Calculations on CdZn4Se4Te (space group I-4m2) with PET-OMAD-S (machine-learned potential) yield a G_VRH of 23.39 GPa, a VRH Young's modulus of 61.71 GPa, a c11 of 94.89 GPa, a c12 of 28.01 GPa, a c13 of 47.31 GPa and a c33 of 76.43 GPa.